[r2SCAN+rVV10 on rev-vdW-DF2 geometries] (0001) face of bare cobalt, ordered monolayer of the thiol C12H23F3S (R-SH → RS* + ½ H2, R = 12,12,12-trifluorododecyl), Γ = 4.76 molecules nm⁻², 1/cell (remark: not checked against measurements; uncertain by about 0.2 μB): change in the ferromagnetic slab's spin moment on coating = 0.0 μB per molecule